First-principles data

* MgCu4Si2 in R-3m, No. 166: DFT-r2SCAN imaginary part of the dielectric constant due to interband transitions at 0.5 eV 21, imaginary part of the dielectric constant due to interband transitions at 0.75 eV 7.8, imaginary part of the dielectric constant due to interband transitions at 1 eV 6.5, imaginary part of the dielectric constant due to interband transitions at 1.25 eV 5.9, imaginary part of the dielectric constant due to interband transitions at 1.5 eV 7.2, imaginary part of the dielectric constant due to interband transitions at 2 eV 15